Simulation summary

| formula | case | method | remark | N_broken (back bonds, per cell) |
|---|---|---|---|---|
| Si(111) with a full top-site H termination (one H per top Si atom) after adsorbing 10.4 H per nm² | 1.15 nm² cell | r²SCAN+rVV10 | a rebuilt layer, which a real surface needn't reach | 6 |